First-principles data

crystal & symmetry & case & theory & remark & density of states within about 0.4 eV of the Fermi level [states/eV per atom] \\
\hline
Ta$_{3}$NbSi$_{4}$C$_{8}$ & P3m1 & Sb substituting for Si (Sb$_\text{Si}$) (site 4 of 4), doped with 8.33% antimony & PBE & - & 0.229 \\
ordered Ta$_{0.25}$Nb$_{0.75}$N & P$\bar{6}$m2 & B substituting for N (B$_\text{N}$) (next to 6 Nb), site fraction 1/16 & PBEsol & doubtful & 0.235 \\
Ni$_{12}$Al$_{2}$BiSb & Fmm2 & - & rev-vdW-DF2 & - & 0.802 \\
δ-hafnium nitride & - & - & PBE & - & 0.312 \\
LiRuGa$_{2}$ & Fm$\bar{3}$m & - & PBE & - & 0.431 \\
HfZrTiN$_{3}$ & P3m1 & Mo substituting for Ti (Mo$_\text{Ti}$), (0001)-oriented, in-plane biaxial strain of +3%, 1 of 4 sites doped & LDA & - & 0.359 \\
LiZn & P4/mmm & neutral vacancy on the Li sublattice (V$_\text{Li}$), 32-atom simulation cell & PBEsol & - & 0.315 \\
erlichmanite (osmium disulfide) & - & Cl substituting for S (Cl$_\text{S}$), site fraction 1/32 & PBEsol & doubtful: the average over energy may be far from the value at the Fermi level itself, and can even change the other way & 0.053 \\
Au3Ag4In5 & Cm & - & SCAN & - & 0.279 \\
Sn$_{4}$Si$_{4}$C$_{5}$Ge$_{3}$ & Pm & P substituting for C (P$_\text{C}$) (next to 3 Si), doped with 10% phosphorus & rev-vdW-DF2 & doubtful: the cells may differ in a second way, such as a distortion that only some of them made, so their differences needn't come from the stated change & 0.153 \\
Ti$_{2}$W$_{2}$AlC$_{3}$ & P3m1 & Ge substituting for Al (Ge$_\text{Al}$) (next to 6 Al and 6 Ti), doped with 16.7% germanium & r2SCAN & - & 0.296 \\
Chevrel-phase BaMo$_{6}$S$_{8}$ & - & Bi substituting for Mo (Bi$_\text{Mo}$), doped with 16.7% bismuth & MS2 & - & 0.359 \\
AgBiBa$_{6}$N$_{2}$ & P$\bar{6}$m2 & - & r2SCAN+D3(BJ) & doubtful & 0.539 \\
iridium (Ir) & - & substitutional Zn atom (Zn$_\text{Ir}$), site fraction 1/27 & PBE & - & 1.004 \\
CuZnO$_{2}$ & P3m1 & P substituting for O (P$_\text{O}$) (next to 3 Cu and 1 Zn), site fraction 1/18 & LDA & - & 0.624 \\
InGaPSb & P3m1 & Si substituting for P, under +2% of biaxial strain in the (0001) plane (on the ordered crystal's own axes), 1 in 9 & r2SCAN & - & 0.141 \\